Calculations on a Hf5Ru4Ni(110) slab (space group P4/mmm) (film thickness 6.8 Å) with hybrid DFT (HSE06) yield a work function of 4.3 eV.

Calculations on a WIrRh(010) slab (space group P21/m) (film thickness 10.8 Å) with DFT (PBEsol) yield a surface energy of 2.9 J/m2.

With r2SCAN+D3(BJ), we obtain for a vanadium-for-niobium substitution in A15 Nb3Au (4.17% V-doped) a density of states within about 0.4 eV of the Fermi level of 1.084 states/eV per atom, a spin polarisation near the Fermi level of 5.56 %, a net spin moment of the cell of 6.217 μB and a largest spin moment on one atom of 1.548 μB.

Calculations on ZrVAg2Ga4 (space group P4mm) with DFT (r2SCAN) yield a net magnetic moment of 0.3 μB/atom.

Calculations on Pd2Au2Al (space group I4/mmm) with DFT (PBEsol) yield a calculated band gap of 0.0 eV.

With r2SCAN+rVV10+SOC, we obtain for a lead-for-zinc substitution in stannite Cu2ZnGeS4 (space group I-42m) (1 of 4 replaced) (remark: doubtful: it includes the strain energy of another functional's geometry) a substitution energy of 2.2 eV.

With DFT (r2SCAN), we obtain for Ru3RhAl4 (space group P4/mmm) a density of states within about 0.2 eV of the Fermi level of 0.592 states/eV per atom.

With DFT (PBEsol), we obtain for Ag2CdSiS3Te (space group Cm) a transverse speed of sound in a polycrystal of 1.807 km/s and an elastic Debye temperature of 211.9 K.

With AM05, we obtain for In2GaP2As (space group P-3m1) (remark: doubtful: it includes the strain energy of another functional's geometry) a formation energy of 0.0 eV/atom.

With DFT (LDA), we obtain for a CaTiF6(110) slab (space group Fm-3m) (film thickness 11.6 Å) an electron affinity of 5.1 eV.

With DFT (r2SCAN), we obtain for Mo3As (space group Pm-3n) a volume of 15 Å³/atom.

With DFT (PBEsol), we obtain for Cs3RbTl2Cl10 (space group Pmm2) a mean electron effective mass of 0.59 m_e.

Calculations on Sc3Cu4Ge4 (space group C2/m) with HSE12s yield a density of states within about 0.4 eV of the Fermi level of 0.182 states/eV per atom.

With r2SCAN+SOC, we obtain for SrRh2Sn2 (space group Cmme) a density of states within about 0.4 eV of the Fermi level of 0.553 states/eV per atom.

Calculations on an indium-for-gallium substitution (6-fold site) in BaIr2Ga3 (space group Cmcm) (1 of 12 replaced) with DFT (PBEsol) yield a substitution energy of 0.7 eV.

With HSE06+D3, we obtain for a 2D slab of CdClI (space group P21/m) (2-layer slab) a mean distance to the nearest neighbour of 2.744 Å, a height between the outermost atoms of 10.50 Å and a mean spacing of the layers of 6.909 Å.

Calculations on a neutral gallium-site vacancy in FeCoGaSi (space group F-43m) (supercell size: 32 atoms) with DFT (PBEsol) yield a density of states within about 0.4 eV of the Fermi level of 0.424 states/eV per atom.

Calculations on the (110) surface of Li4UO5 (space group I4/m) (4.7 Å film) with r2SCAN+SOC yield an ionization energy of 5.1 eV.

Calculations on YCoIn5 (space group P4/mmm) with DFT (PBEsol) yield a density of states within about 0.4 eV of the Fermi level of 0.406 states/eV per atom.

With hybrid DFT (HSE06), we obtain for Mg2GeSiN4 (space group Pmn21) a lattice constant a of 6.128 Å, a lattice constant b of 5.696 Å, a lattice constant c of 5.077 Å, a density of 3.848 g/cm³, a mean distance to the nearest neighbour of 1.833 Å and a shortest distance between two atoms of 1.736 Å.

With SCAN+rVV10, we obtain for a neutral N vacancy (site 1 of 8) in In6GaAlN8 (space group Pm) (32-atom cell) a calculated widest gap near the Fermi level of 1.019 eV and a calculated gap between filled and empty levels of 0.000 eV.

With r2SCAN+D3(BJ)-ATM, we obtain for InAl4P5 (space group I-4) a formation energy of -0.7 eV/atom.

Calculations on a platinum-for-lead substitution in clausthalite (PbSe) (6.25% Pt-doped) with DFT (LDA) (remark: doubtful: the moment doesn't fit the electron count, so bands are partly filled on this k-mesh) yield a net spin moment of the cell of 0.514 μB and a largest spin moment on one atom of 0.165 μB.

With DFT (r2SCAN), we obtain for a Cs2AgCuO4(010) slab (space group Amm2) (film thickness 7.8 Å) an electron affinity of 3.0 eV.